Computed values

Calculations on the Gd-Co-In compound GdCoIn5 (space group P4/mmm, No. 123) with r2SCAN yield a ΔH_f of -0.30 eV per atom.
With r2SCAN, we obtain for zinc zirconium nitride (ZnZr8N4) (space group I4/m, No. 87) a ΔH_f of -1.25 eV per atom.
With r2SCAN, we obtain for the La-Cu-Sn compound La2Cu2Sn (space group P4/mbm, No. 127) a ΔH_f of -0.45 eV per atom.
With r2SCAN, we obtain for copper indium gallium oxide (Cu8InGa7O16) (space group P1, No. 1) a ΔH_f of -1.30 eV per atom.
With r2SCAN+rVV10, we obtain for P2 Se3 (space group P2_1/c, No. 14) a ΔH_f of -0.07 eV per atom.
With r2SCANh, we obtain for Ba8 O48 Pt8 Te7 W1 (space group P312, No. 149) a ΔH_f of -1.61 eV per atom.
With r2SCAN+rVV10, we obtain for copper mercury selenide (CuHg3Se4) (space group I-42m, No. 121) a ΔH_f of -0.20 eV per atom.
Calculations on yttrium indium selenide (YInSe2) (space group R-3m, No. 166) with r2SCAN+rVV10 yield a ΔH_f of -1.50 eV per atom.
Calculations on the La-Tl-Bi compound LaTl2Bi2 (space group Cmcm, No. 63) with r2SCAN+rVV10 yield a ΔH_f of -0.53 eV per atom.
With r2SCAN+U+rVV10, we obtain for magnesium scandium oxide (MgSc2O4) (space group Fd-3m, No. 227) (no spin) a ΔH_f of -3.64 eV per atom.
Calculations on tungsten silicide (W3Si4) (space group I4/mmm, No. 139) with r2SCAN yield a ΔH_f of -0.27 eV per atom.
With r2SCAN, we obtain for yttrium germanide (Y2Ge5) (space group Pmmn, No. 59) a ΔH_f of -0.55 eV per atom.
With r2SCAN+rVV10, we obtain for As1 Be1 P1 Sn1 (space group Cc, No. 9) a ΔH_f of -0.28 eV per atom.
With HSE06, we obtain for strontium gold phosphide (SrAuP) (space group P6_3/mmc, No. 194) a ΔH_f of -0.98 eV per atom.
With r2SCAN+rVV10, we obtain for Be2(BO3)(OH)·H2O (space group P1, No. 1) a ΔH_f of -2.16 eV per atom.
Calculations on platinum cadmium silicide (PtCdSi) (space group Pnma, No. 62) with r2SCAN yield a ΔH_f of -0.36 eV per atom.
Calculations on scandium zirconium nitride (Sc8ZrN6) (space group C2/m, No. 12) with r2SCAN yield a ΔH_f of -1.72 eV per atom.
With r2SCAN+rVV10, we obtain for ZrSnTe (space group P4/nmm) a ΔH_f of -0.83 eV per atom.
Calculations on Ba7Sr8NbO16 (space group R-3m) with r2SCAN yield a ΔH_f of -2.73 eV per atom.
With r2SCAN, we obtain for niobium boride (Nb2B3) (space group Cmcm, No. 63) a ΔH_f of -0.82 eV per atom.
Calculations on As2 Sb4 Se3 (space group P-3m1, No. 164) with r2SCAN+rVV10 yield a ΔH_f of -0.14 eV per atom.
Calculations on barium titanium niobium oxide (Ba24TiNb15O64) (space group R3m, No. 160) with r2SCAN yield a ΔH_f of -3.14 eV per atom.
Calculations on lithium platinum niobium oxide (Li24PtNb7O32) (space group R3m, No. 160) with r2SCAN yield a ΔH_f of -2.48 eV per atom.
Calculations on cesium potassium gold antimonide (CsK2Au3Sb2) (space group R-3m, No. 166) with r2SCAN+rVV10 yield a ΔH_f of -0.54 eV per atom.